Crystal	Symmetry	Case	Functional	Remark	Calculated band gap [eV]	experiment
NaLa2TaO6	P21/c	(001) in-plane biaxial strain of -1.5%	M06-HF	-	12.72	-
PbMoO4	I41/amd	-	HSE06	-	4.17	-
Ga7P2N4Sb	R3m	-	HISS	-	0.00	-
C10H8I2N2Ni	C2/c	-	HISS+SOC	-	2.44	-
Be2C3	Pnnm	-	HSE06	-	1.84	-
PbHg3Te4	I-42m	-	PBE0	-	1.46	-
Cd6TiO8	Fm-3m	at 2 GPa	LC-ωPBE	-	6.93	-
Ir3Co	Imm2	spins parallel	r2SCAN	-	0.00	-
B1 indium nitride	-	-	LDA	-	0.23	InN (phase not stated): band gap 0.7 eV (298 K, low doping, approximate)
AgAu2Sn	Cmc21	-	HSE06	-	0.00	-
PuRu2Si2	Fmmm	ε_biax = +3.6% in the (001) plane, all other strains zero	PBEsol	not the ground state	0.00	-
VPt2Se6	P-3m1	on the lattice of VPt2S6	PBEsol+DMFT	-	0.00	-
S	C2/c	+1.5% shear strain between [010] and [001]	r2SCAN	-	2.12	unstrained S (native sulfur, Fddd): band gap 2.6 eV (approximate)
In2SnTe	I-42d	-	WC	-	0.00	-
MgHg2Zn2Te5	Imm2	-	HSE06	-	1.14	-
Cd5MgS5Se	Cm	-	PBEsol	-	1.20	-